compound, case, method, remark, (0/-1) charge transition level above the a-InGaZnO4 VBM [eV]
N on O's site with added F near the interface of amorphous SiO2 on amorphous InGaZnO4 (model 2), 3.5 Å into the amorphous InGaZnO4 from interface 1, DFT-r2SCAN, one site in one model; a metastable level in HSE06; the glass itself may hold the carrier; includes a wider rearrangement of the stack; its depth differs with its charge; the same calculation in HSE06 missed its lab check, 1.23